Computed values

r2SCAN gives a periodically ordered alloy containing 1 Ge_Mo per 16 Mo lattice sites in Mo (Im-3m) (Mo15Ge cell in Pm-3m, no net charge, uniaxial-stress tension in [100], other stress components zero) a separation of the neighboring molybdenum atoms pulled apart most under tensile loading to 0% strain of 3.169 Å, a separation of the neighboring molybdenum atoms pulled apart most under tensile loading to 1% strain of 3.203 Å, a separation of the neighboring molybdenum atoms pulled apart most under tensile loading to 2.5% strain of 3.254 Å, a separation of the neighboring molybdenum atoms pulled apart most under tensile loading to 5% strain of 3.339 Å, a separation of the neighboring molybdenum atoms pulled apart most under tensile loading to 7.5% strain of 3.425 Å and a separation of the neighboring molybdenum atoms pulled apart most under tensile loading to 10% strain of 3.509 Å.